First-principles data

| Crystal | Space group | Case | Method | Nitrogen-14 hyperfine interaction tensor eigenvalue closest to zero [MHz] | Intermediate-magnitude principal value of the ¹⁴N hyperfine tensor [MHz] | ¹⁴N hyperfine A-tensor eigenvalue with the largest absolute value [MHz] | Core-polarization correction to the ¹⁴N Fermi-contact hyperfine coupling [MHz] |
|---|---|---|---|---|---|---|---|
| wurtzite aluminum nitride | No. 186 | S-for-N substitution, charge 0, spin 1/2, about Cs symmetry, nucleus: N with 4 Al at 1.85 to 1.90 Å, 3.29 Å from the atom with the most spin | HSE06 | 29.5 | 29.7 | 35.7 | -1.34 |